First-principles data

Compound  System  Functional  Remark  log10 surface reaction rate constant (s⁻¹, from the adsorbed state, 300 °C)
α-cristobalite SiO2(101) with 4.9 single silanols per nm²  reaction O-SiH(NMe2)2* + NH2 → O-SiH(NMe2)(NMeCH2)* + NH3 (hydrogen abstraction by a radical; following O-H* + SiH(NMe2)3 → O-SiH(NMe2)2* + HNMe2; the grafted Si is bonded to one O of the surface), 1.63 nm² cell  transition-state theory on HSE06-D3(BJ)//r2SCAN+rVV10  not checked against measurements; depends by tenths of an eV on whether the radical is hydrogen-bonded; depends on whether the radical takes a hydrogen bond  11.2